First-principles data

## wurtzite AlN (space group P63mc), interstitial Ru, charge +2
r2SCAN meta-GGA results
distance from Ru to N (the 3 nearest N): 2.15 Å
stretching force constant between Ru and N (the 3 nearest N): 10.9 eV/Å²
distance from Ru to N (the 4th to 6th nearest N): 2.20 Å
stretching force constant between Ru and N (the 4th to 6th nearest N): 7.3 eV/Å²
distance from Ru to Al (the 3 nearest Al): 2.23 Å
stretching force constant between Ru and Al (the 3 nearest Al): 14.5 eV/Å²